Calculated properties

We ran optB88-vdW on As substituting for Te (site 1 of 7) in HgZn6Te7 [P1] (1 in 14) (remark: doubtful: it includes the strain energy of another functional's geometry) and found that its substitution energy is 0.85 eV.
When a Bi substitutional on Te in Ga2SeTe2 [Cm] (1 in 14) is calculated with SOGGA, the substitution energy is 1.14 eV.
We ran SOGGA on Pb substituting for In (12-fold site) in ScPdIn2 [C2/m] (1 in 16) (remark: doubtful: it includes the strain energy of another functional's geometry) and found that its substitution energy is 0.28 eV.
We ran vdW-DF-C09 on an Au substitutional on Ti in titanium disulfide [I41/amd] (1 in 8) (remark: doubtful: it includes the strain energy of another functional's geometry) and found that its substitution energy is 5.70 eV.
When Ni substituting for Cu (next to 8 Au and 4 Zn) in Au4Cu3Zn [C2/m] (1 in 12) is calculated with PET-OMat-S (machine-learned potential), the substitution energy is 0.15 eV.
We ran DFT (LDA) on a Mg substitutional on Te (4-fold site) in digallium pentatelluride [I4/m] (1 in 40) (remark: doubtful: it includes the strain energy of another functional's geometry) and found that its substitution energy is -1.20 eV.
We ran DFT (PBEsol) on Au substituting for Pt (next to 9 Cu and 3 Pt) in PtCu [Pmc21] (1 in 12) and found that its substitution energy is 0.14 eV.
We ran vdW-DF-cx on Mn substituting for Ir in VIr3 [Pm-3m] (1 in 24) (remark: doubtful: it includes the strain energy of another functional's geometry) and found that its substitution energy is 0.36 eV.
We ran r²SCAN+rVV10 on a Pb substitutional on Cu in 2H-copper aluminum oxide (1 in 8) and found that its substitution energy is 1.49 eV.
We ran hybrid DFT (HSE06) on a Nb substitutional on Zr (next to 3 Si and 4 Zn) in Zr2ZnSi [C2] (1 in 14) and found that its substitution energy is 0.67 eV.
We ran hybrid DFT (HSE06) on a Ce substitutional on Ti in B1 titanium carbide (1 in 16) and found that its substitution energy is 4.19 eV.
We ran DFT (LDA) on a Sb substitutional on Sn (next to 2 Ge and 2 Sn) in Si2GeSn [Pmm2] (1 in 8) and found that its substitution energy is 0.44 eV.